Calculated properties

Within PBEsol ΔSCF on r2SCAN+rVV10 geometries, a surface Hf atom (bonded to 7 O; 1.8 Å below the adsorbate-free surface's top heavy atom) beside reacted acetic acid (split into C2H3O2 (on Hf) and H (on O)) on hydroxylated monoclinic HfO2(-111), with 2.3 terminal OH and 2.3 bridging OH per nm² (coverage 0.76 per nm²) (remark: its lab check passed, but had no case like this; its calibration, in a metal, may not carry over; other products may be lower; less sure for a transition metal in a compound) is found to have a core-level Hf 4f7/2 binding energy (from the vacuum level of the adsorbate-free surface, calibrated to one measured line) of 21.14 eV.